Simulation summary

We ran r²SCAN+rVV10 on tetragonal Bi2O2Se (101) covered by orthorhombic CuTe (001) (remark: this method failed a lab check: work of separation) and found that its work of separation is 0.316 J/m².